Calculated properties

amorphous-phase Zr2Al2O7, reaction Al-O + NH3 → Al-NH2 + H-O of one molecule with one Al-O bond, at one 1.78 Å bond picked as typical, with the attacked Al bonded to 5 O, and the leaving O to 2 Al and 1 Zr at angles of 95° and 136° to the bond by PBE0-D3(BJ) on r2SCAN+rVV10 geometries (remark: a learned potential made the glass; the attacked bond doesn't fully break) → calculated Γ-point band gap of the cell at the transition state 6.00 eV, calculated Γ-point band gap of the product supercell 6.04 eV
amorphous-phase InGaZnO4, reaction In-O + H2O → In-OH + H-O of one molecule with one In-O bond, at one 2.19 Å bond picked as typical, with the attacked In bonded to 6 O, and the leaving O to 4 In at angles of 108°, 112° and 139° to the bond by PBE0-D3(BJ) on r2SCAN+rVV10 geometries (remark: a learned potential made the glass; the attacked bond doesn't fully break) → calculated Γ-point band gap of the cell at the transition state 3.46 eV, calculated Γ-point band gap of the product supercell 3.49 eV
a-Si:H with C_H = 10 at.% (simulation cell: H12Si108), reaction Si-H + H2O → Si-OH + H2 of one molecule with one Si-H bond, at one 1.5 Å bond picked as typical, with the attacked Si bonded to 2 H and 2 Si, and the leaving H to 1 Si by PBE0-D3(BJ) on r2SCAN+rVV10 geometries (remark: a learned potential made the glass) → calculated zone-centre energy gap of the cell prior to the molecule's arrival 2.23 eV, calculated reactant-state energy gap of the cell at the Gamma point (molecule alongside) 2.25 eV, calculated Γ-point band gap of the cell at the transition state 2.22 eV, calculated Γ-point band gap of the product supercell 2.24 eV
amorphous-phase HfSiO4, reaction Si-O + H2O → Si-OH + H-O of one molecule with one Si-O bond, at one 1.68 Å bond picked for a low product, with the attacked Si bonded to 4 O, and the leaving O to 2 Si at an angle of 130° to the bond by PBE0-D3(BJ) on r2SCAN+rVV10 geometries (remark: a learned potential made the glass) → calculated zone-centre energy gap of the cell prior to the molecule's arrival 6.72 eV, calculated reactant-state energy gap of the cell at the Gamma point (molecule alongside) 6.79 eV, calculated Γ-point band gap of the cell at the transition state 6.36 eV, calculated Γ-point band gap of the product supercell 6.86 eV
BPSG oxide with atomic ratios B/Si = 3/14 and P/Si = 2/14 (simulation cell Si28B6P4O75), reaction P=O + HF → P(F)-OH of one molecule with one P=O bond, at one 1.45 Å bond picked for a low transition state, with the attacked P bonded to 4 O, and the double bond's O to 1 P by PBE0-D3(BJ) on r2SCAN+rVV10 geometries (remark: the glass is a bond-switching model) → calculated zone-centre energy gap of the cell prior to the molecule's arrival 7.81 eV, calculated reactant-state energy gap of the cell at the Gamma point (molecule alongside) 7.81 eV, calculated Γ-point band gap of the product supercell 7.75 eV
non-crystalline SiCN hydrogenated to 39 at.% H (cell formula Si36N22C28H54), reaction Si-N + HCl → Si-Cl + H-N of one molecule with one Si-N bond, at one 1.77 Å bond picked as typical, with the attacked Si bonded to 3 N and 1 C, and the leaving N to 3 Si at angles of 118° and 122° to the bond by PBE0-D3(BJ) on r2SCAN+rVV10 geometries (remark: the glass is a bond-switching model; the highest of 2 saddles) → calculated Γ-point band gap of the cell at the transition state 5.66 eV
amorphous-phase MgSiO3, reaction Si-O + HF → Si-F + H-O of one molecule with one Si-O bond, at one 1.59 Å bond picked for a low transition state, with the attacked Si bonded to 4 O, and the leaving O to 1 Si and 2 Mg at angles of 90° and 135° to the bond by PBE0-D3(BJ) on r2SCAN+rVV10 geometries (remark: a learned potential made the glass; the attacked bond doesn't fully break) → calculated Γ-point band gap of the product supercell 6.32 eV
amorphous-phase Si2N2O, reaction Si-N + HF → Si-F + H-N of one molecule with one Si-N bond, at one 1.75 Å bond picked as typical, with the attacked Si bonded to 1 O and 3 N, and the leaving N to 3 Si at angles of 87° and 134° to the bond by PBE0-D3(BJ) on r2SCAN+rVV10 geometries (remark: a learned potential made the glass) → calculated zone-centre energy gap of the cell prior to the molecule's arrival 5.91 eV, calculated reactant-state energy gap of the cell at the Gamma point (molecule alongside) 5.92 eV, calculated Γ-point band gap of the product supercell 6.00 eV
amorphous-phase Sc2O3, reaction Sc-O + H2O → Sc-OH + H-O of one molecule with one Sc-O bond, at one 2.04 Å bond picked as typical, with the attacked Sc bonded to 5 O, and the leaving O to 4 Sc at angles of 88°, 89° and 134° to the bond by r2SCAN+rVV10 (remark: a learned potential made the glass; the molecule falls apart with no barrier; the attacked bond doesn't fully break) → calculated Γ-point band gap of the product supercell 4.30 eV
amorphous-phase Hf2Si2O5N2, reaction Hf-N + H2O → Hf-OH + H-N of one molecule with one Hf-N bond, at one 2.01 Å bond picked for a low transition state, with the attacked Hf bonded to 3 O and 2 N, and the leaving N to 4 Hf at angles of 96°, 103° and 151° to the bond by PBE0-D3(BJ) on r2SCAN+rVV10 geometries (remark: a learned potential made the glass; the attacked bond doesn't fully break) → calculated Γ-point band gap of the cell at the transition state 4.77 eV, calculated Γ-point band gap of the product supercell 4.85 eV
hydrogenated amorphous silicon carbide (SiC:H) with 42% H (modelled as Si40C44H60), reaction Si-H + H2O → Si-OH + H2 of one molecule with one Si-H bond, at one 1.48 Å bond picked as typical, with the attacked Si bonded to H at 1.48, C at 1.92, C at 1.93 and C at 2.03 Å, and the leaving H to 1 Si by PBE0-D3(BJ) on r2SCAN+rVV10 geometries (remark: the glass is a bond-switching model) → calculated zone-centre energy gap of the cell prior to the molecule's arrival 4.47 eV, calculated reactant-state energy gap of the cell at the Gamma point (molecule alongside) 4.48 eV, calculated Γ-point band gap of the cell at the transition state 4.41 eV, calculated Γ-point band gap of the product supercell 4.47 eV
amorphous-phase Al2O3, reaction Al-O + H2O → Al-OH + H-O of one molecule with one Al-O bond, at one 1.78 Å bond picked as typical, with the attacked Al bonded to 5 O, and the leaving O to 3 Al at angles of 129° and 136° to the bond by PBE0-D3(BJ) on r2SCAN+rVV10 geometries (remark: a learned potential made the glass; the attacked bond doesn't fully break) → calculated Γ-point band gap of the product supercell 6.28 eV
amorphous SiOCN with 11% H (modelled as Si40O40N18C10H14), reaction Si-N + H2O → Si-OH + H-N of one molecule with one Si-N bond, at one 1.73 Å bond picked for a low transition state, with the attacked Si bonded to 2 O, 1 N and 1 C, and the leaving N to 3 Si at angles of 107° and 135° to the bond by r2SCAN+rVV10 (remark: the glass is a bond-switching model) → calculated zone-centre energy gap of the cell prior to the molecule's arrival 4.89 eV, calculated reactant-state energy gap of the cell at the Gamma point (molecule alongside) 4.87 eV
Si30B8O72 model of borosilicate glass with four B for every 15 Si, reaction B-O + NH3 → B-NH2 + H-O of one molecule with one B-O bond, at one 1.37 Å bond picked for a low transition state, with the attacked B bonded to 3 O, and the leaving O to 1 B and 1 Si at an angle of 124° to the bond by PBE0-D3(BJ) on r2SCAN+rVV10 geometries (remark: the glass is a bond-switching model) → calculated zone-centre energy gap of the cell prior to the molecule's arrival 8.24 eV, calculated reactant-state energy gap of the cell at the Gamma point (molecule alongside) 7.73 eV, calculated Γ-point band gap of the cell at the transition state 7.39 eV, calculated Γ-point band gap of the product supercell 7.59 eV
amorphous SiO2 containing one OH for every six silicon atoms (simulated as Si36O75H6), reaction Si-O + HF → Si-F + H-O of one molecule with one Si-O bond, at one 1.61 Å bond picked for a low transition state, with the attacked Si bonded to 4 O, and the leaving O to 2 Si at an angle of 130° to the bond by PBE0-D3(BJ) on r2SCAN+rVV10 geometries (remark: the glass is a bond-switching model) → calculated zone-centre energy gap of the cell prior to the molecule's arrival 8.32 eV, calculated reactant-state energy gap of the cell at the Gamma point (molecule alongside) 8.22 eV
amorphous-phase ZrSiO4, reaction Zr-O + H2O → Zr-OH + H-O of one molecule with one Zr-O bond, at one 1.99 Å bond picked as typical, with the attacked Zr bonded to 8 O, and the leaving O to 1 Si and 1 Zr at an angle of 160° to the bond by PBE0-D3(BJ) on r2SCAN+rVV10 geometries (remark: a learned potential made the glass; the attacked bond doesn't fully break; a higher saddle may lie on the way) → calculated Γ-point band gap of the cell at the transition state 5.68 eV
non-crystalline SiCN hydrogenated to 21 at.% H (cell formula Si46N32C26H28), reaction Si-C + H2O → Si-OH + H-C of one molecule with one Si-C bond, at one 1.92 Å bond picked for a low transition state, with the attacked Si bonded to 1 H, 1 N and 2 C, and the leaving C to 1 H and 3 Si at angles of 97°, 112° and 133° to the bond by PBE0-D3(BJ) on r2SCAN+rVV10 geometries (remark: the glass is a bond-switching model; this glass's gap and easiest reactions may be those of defects) → calculated zone-centre energy gap of the cell prior to the molecule's arrival 4.64 eV, calculated reactant-state energy gap of the cell at the Gamma point (molecule alongside) 4.63 eV, calculated Γ-point band gap of the cell at the transition state 4.15 eV, calculated Γ-point band gap of the product supercell 4.45 eV
amorphous CaMgSi2O6, reaction Mg-O + H2O → Mg-OH + H-O of one molecule with one Mg-O bond, at one 2.02 Å bond picked for a low transition state and for a low product, with the attacked Mg bonded to 5 O, and the leaving O to 1 Si, 1 Mg and 1 Ca at angles of 88° and 118° to the bond by PBE0-D3(BJ) on r2SCAN+rVV10 geometries (remark: a learned potential made the glass) → calculated zone-centre energy gap of the cell prior to the molecule's arrival 6.69 eV, calculated reactant-state energy gap of the cell at the Gamma point (molecule alongside) 6.59 eV
sp²-hybridized amorphous BN, reaction B-N + HF → B-F + H-N of one molecule with one B-N bond, at one 1.48 Å bond picked for a low transition state, with the attacked B bonded to 3 N, and the leaving N to 3 B at angles of 102° and 143° to the bond by PBE0-D3(BJ) on r2SCAN+rVV10 geometries (remark: the glass is a bond-switching model; the highest of 2 saddles; the H passes by way of another atom) → calculated Γ-point band gap of the cell at the transition state 4.07 eV
amorphous SiOₓ with x = 1.5 (modelled as Si44O66), reaction Si-Si + NH3 → Si-NH2 + H-Si of one molecule with one Si-Si bond, at one 2.33 Å bond picked as typical, with the attacked Si bonded to 3 O and 1 Si, and the leaving Si to 1 O and 3 Si at angles of 104°, 108° and 114° to the bond by PBE0-D3(BJ) on r2SCAN+rVV10 geometries (remark: the glass is a bond-switching model) → calculated zone-centre energy gap of the cell prior to the molecule's arrival 4.65 eV, calculated reactant-state energy gap of the cell at the Gamma point (molecule alongside) 4.64 eV, calculated Γ-point band gap of the product supercell 4.67 eV
fluorinated silicate glass (SiOF) containing 7 at.% F (Si36F8O68 cell), reaction Si-F + H2 → Si-H + HF of one molecule with one Si-F bond, at one 1.58 Å bond picked as typical, with the attacked Si bonded to F at 1.58, O at 1.60, O at 1.61 and O at 1.61 Å, and the leaving F to 1 Si by PBE0-D3(BJ) on r2SCAN+rVV10 geometries (remark: the glass is a bond-switching model) → calculated zone-centre energy gap of the cell prior to the molecule's arrival 8.46 eV, calculated reactant-state energy gap of the cell at the Gamma point (molecule alongside) 8.52 eV, calculated Γ-point band gap of the cell at the transition state 8.43 eV, calculated Γ-point band gap of the product supercell 8.51 eV
P2O5-SiO2 glass with an atomic ratio Si:P of 8:1 (model composition Si32P4O74), reaction Si-O + H2 → Si-H + H-O of one molecule with one Si-O bond, at one 1.62 Å bond picked as typical, with the attacked Si bonded to 4 O, and the leaving O to 2 Si at an angle of 148° to the bond by r2SCAN+rVV10 (remark: the glass is a bond-switching model) → calculated zone-centre energy gap of the cell prior to the molecule's arrival 5.77 eV, calculated reactant-state energy gap of the cell at the Gamma point (molecule alongside) 5.82 eV, calculated Γ-point band gap of the cell at the transition state 5.66 eV, calculated Γ-point band gap of the product supercell 5.79 eV
amorphous SiN:H network in which H makes up 20% of the atoms (Si44N62H26 cell), reaction Si-N + NH3 → Si-NH2 + H-N of one molecule with one Si-N bond, at one 1.72 Å bond picked as typical, with the attacked Si bonded to 4 N, and the leaving N to 3 Si at angles of 123° and 147° to the bond by PBE0-D3(BJ) on r2SCAN+rVV10 geometries (remark: the glass is a bond-switching model; the attacked bond doesn't fully break) → calculated Γ-point band gap of the cell at the transition state 5.71 eV, calculated Γ-point band gap of the product supercell 5.58 eV
amorphous-phase Zn2SiO4, reaction Si-O + HF → Si-F + H-O of one molecule with one Si-O bond, at one 1.63 Å bond picked as typical, with the attacked Si bonded to 4 O, and the leaving O to 1 Si and 2 Zn at angles of 122° and 129° to the bond by PBE0-D3(BJ) on r2SCAN+rVV10 geometries (remark: a learned potential made the glass; the molecule is no longer intact at the start) → calculated reactant-state energy gap of the cell at the Gamma point (molecule alongside) 4.80 eV